Simulation summary

With RPBE at r2SCAN's lattice, we obtain for the As–Be complex (AsGa–BeGa) in GaAs (defect charge 0, Cs point symmetry) a mean Be–As distance over 4 neighbors of the defect Be atom in a 64-site cell with one k-point of 2.254 Å.